Computed values

- MgCdSn₄O₆ [Pm, No. 6], (001) in-plane biaxial strain of -1%: r2SCAN+D3(BJ) E_strained − E_unstrained 0.743 meV/atom, half-trace of the in-plane stress tensor (compression negative) -0.527 GPa
- CaSnO3 [R-3], +0.75% shear strain between [0001] and [1-100]: rigid-ion Morse (force field) E_strained − E_unstrained 0.150 meV/atom, tangential stress 0.477 GPa